formula & case & theory & remark & result \\
\hline
amorphous ternary oxide containing indium and gallium in a mole ratio of 1 to 1 & O atom (bonded to 2 In and 2 Ga; 3.08 Å from the defect) at interstitial H (charge -1; as a hydroxyl; nearest metals Ga at 2.3 Å, Ga at 2.6 Å, In at 2.6 Å, In at 2.9 Å and Ga at 3.1 Å) & LAK on r2SCAN geometries & such values missed their lab check; a learned potential made the glass; metals trap two of the electrons, and in HSE06 such forms are almost never as stable as charge +1; includes a lasting rearrangement of the glass & electric quadrupole coupling constant C_Q of the O-17 nucleus -3.68 MHz \\
amorphous Ga$_{2}$O$_{3}$ (a-Ga$_{2}$O$_{3}$) & O atom (bonded to 4 Ga; to 3 Ga without the defect; 3.72 Å from the defect) at interstitial H (charge -1; as a hydroxyl; nearest metals Ga at 2.4 Å, Ga at 2.6 Å, Ga at 3.0 Å, Ga at 3.4 Å and Ga at 3.4 Å) & LAK on r2SCAN geometries & such values missed their lab check; a learned potential made the glass; metals trap two of the electrons; includes a lasting rearrangement of the glass & electric quadrupole coupling constant C_Q of the O-17 nucleus 3.35 MHz \\
amorphous ternary oxide containing gallium and zinc in a mole ratio of 1 to 1 & O atom (bonded to 2 Ga and 2 Zn; 3.06 Å from the defect) at an O vacancy (charge +2; the missing O was bonded to 2 Ga and 1 Zn; nearest metals Zn at 1.5 Å, Ga at 2.1 Å, Ga at 2.9 Å, Zn at 3.1 Å and Ga at 3.3 Å) & DFT-r2SCAN & such values missed their lab check; a learned potential made the glass; includes a lasting rearrangement of the glass & electric quadrupole coupling constant C_Q of the O-17 nucleus 2.14 MHz; electric field gradient asymmetry parameter 0.65 \\
amorphous In-Ga-Zn-O (In:Ga:Zn = 1:3:6) & O atom (bonded to 4 Zn; 3.01 Å from the defect) at an O vacancy with one H 2.3 Å away (charge -1; as H on metal; the missing O was bonded to 1 Ga and 3 Zn; the metals nearest to the vacant site are Ga at 1.5 Å, Zn at 1.7 Å, Zn at 1.7 Å, Zn at 2.6 Å and In at 3.4 Å) & HSE06 on r2SCAN geometries & such values missed their lab check; a learned potential made the glass; metals trap two of the electrons, and in HSE06 such forms are almost never as stable as charge +1 & electric quadrupole coupling constant C_Q of the O-17 nucleus -1.46 MHz \\
amorphous In-Ga-Zn-O (In:Ga:Zn = 2:1:3) & O atom (bonded to 1 In and 3 Zn; to 1 In, 1 Ga and 2 Zn without the defect; 1.92 Å from the defect) at an O vacancy with two H 3.6 and 3.9 Å away (charge +2; as one H on metal and a hydroxyl; the missing O was bonded to 1 In and 3 Zn; the metals nearest to the vacant site are Zn at 1.7 Å, Zn at 2.2 Å, Zn at 2.2 Å, In at 2.5 Å and Zn at 3.0 Å) & LAK on r2SCAN geometries & such values missed their lab check; a learned potential made the glass & electric quadrupole coupling constant C_Q of the O-17 nucleus 1.59 MHz \\
amorphous ternary oxide containing indium and gallium in a mole ratio of 2 to 1 & O atom (bonded to 3 In and 1 Ga; to 2 In and 1 Ga without the defect; 3.09 Å from the defect) at an O vacancy holding one H (charge +1; as H on metal; the missing O was bonded to 1 In and 2 Ga; nearest metals In at 1.6 Å, Ga at 1.9 Å, Ga at 3.2 Å, In at 3.2 Å and Ga at 3.3 Å) & LAK on r2SCAN geometries & such values missed their lab check; a learned potential made the glass; includes a lasting rearrangement of the glass & electric quadrupole coupling constant C_Q of the O-17 nucleus 2.47 MHz \\
amorphous In-Ga-Zn-O (In:Ga:Zn = 2:3:1) & O atom (bonded to 1 In and 3 Ga; 4.00 Å from the defect) at an O vacancy (charge +2; the missing O was bonded to 2 In and 2 Ga; nearest metals Ga at 2.2 Å, In at 2.4 Å, In at 2.5 Å, Ga at 3.0 Å and Ga at 3.3 Å) & DFT-r2SCAN & such values missed their lab check; a learned potential made the glass & electric quadrupole coupling constant C_Q of the O-17 nucleus 2.83 MHz; electric field gradient asymmetry parameter 0.79 \\
amorphous In-Zn oxide (In:Zn = 2:1) & O atom (bonded to 3 In and 1 Zn; 3.88 Å from the defect) at interstitial H (charge -1; as H on metal; nearest metals In at 1.8 Å, In at 1.9 Å, In at 3.0 Å, In at 3.4 Å and Zn at 3.7 Å) & DFT-r2SCAN & such values missed their lab check; a learned potential made the glass; usually not the lowest form at this charge; includes a lasting rearrangement of the glass & electric quadrupole coupling constant C_Q of the O-17 nucleus 3.47 MHz; electric field gradient asymmetry parameter 0.77 \\
a-InGaZnO$_{4}$ (low density, 5.24 g/cc) & O atom (bonded to 3 In and 1 Zn; to 2 In and 2 Zn without the defect; 3.03 Å from the defect) at an O vacancy with one H 4.2 Å away (charge -1; as H on metal; the missing O was bonded to 2 In and 1 Zn; the metals nearest to the vacant site are In at 1.6 Å, In at 1.8 Å, Zn at 2.2 Å, Zn at 2.6 Å and In at 3.4 Å) & HSE06 on r2SCAN geometries & such values missed their lab check; a learned potential made the glass; metals trap two of the electrons, and in HSE06 such forms are almost never as stable as charge +1 & electric quadrupole coupling constant C_Q of the O-17 nucleus 2.34 MHz \\
amorphous ternary oxide containing indium and zinc in a mole ratio of 5 to 1 & O atom (bonded to 3 In and 1 Zn; 2.63 Å from the defect) at an O vacancy holding two H (charge +2; as one H on metal and a hydroxyl; the missing O was bonded to 2 In and 1 Zn; nearest metals Zn at 1.9 Å, In at 2.3 Å, In at 2.5 Å, Zn at 2.7 Å and In at 3.4 Å) & LAK on r2SCAN geometries & such values missed their lab check; a learned potential made the glass & electric quadrupole coupling constant C_Q of the O-17 nucleus 0.88 MHz \\
amorphous ternary oxide containing indium and gallium in a mole ratio of 1 to 2 & O atom (of a hydroxyl; neighbours Ga at 2.01 Å (which has 5 O), In at 2.20 Å (6 O); H at 0.973 Å; 0.97 Å from the defect) at interstitial H (charge -1; as a hydroxyl; nearest metals Ga at 2.4 Å, Ga at 2.6 Å, In at 2.7 Å, Ga at 2.9 Å and In at 2.9 Å) & DFT-r2SCAN & such values missed their lab check; a learned potential made the glass; metals trap two of the electrons, and in HSE06 such forms are almost never as stable as charge +1; includes a lasting rearrangement of the glass & electric quadrupole coupling constant C_Q of the O-17 nucleus -6.73 MHz; electric field gradient asymmetry parameter 0.30 \\
amorphous In-Ga-Zn-O (In:Ga:Zn = 1:4:1) & O atom (bonded to 3 Ga; 3.65 Å from the defect) (the higher in coupling of 2 such) at an O vacancy holding two H (charge +2; as one H on metal and a hydroxyl; the missing O was bonded to 2 Ga and 1 Zn; nearest metals Ga at 1.9 Å, Ga at 2.2 Å, Zn at 2.6 Å, Ga at 3.0 Å and Ga at 3.6 Å) & LAK on r2SCAN geometries & such values missed their lab check; a learned potential made the glass & electric quadrupole coupling constant C_Q of the O-17 nucleus 5.79 MHz \\